DFT results

formula	system	theory	remark	dissociation energy at 0 K [eV]
WCl5⁺ + H dissociation channel of the isolated, rearranged WHCl5⁺ ion	-	ωB97M-V//ωB97X-D3(BJ)	not checked against measurements	2.73
gas-phase dissociation ZnH(SiMe3)⁺ → Zn(SiMe3) + H⁺	-	ωB97M-V//ωB97X-D3(BJ)	not checked against measurements	8.69
gas-phase dissociation CF3CH=CF2⁺ → CF2CHCF2 + F⁺	parent molecule: 1,1,3,3,3-pentafluoropropene	ωB97M-V//ωB97X-D3(BJ)	not checked against measurements	11.88
gas-phase elimination of an atomic oxygen anion from RuOF⁻ to leave RuF	-	ωB97M-V//ωB97X-D3(BJ)	not checked against measurements; unsure, as CCSD(T) disagrees; a ground state's spin is unsure	5.36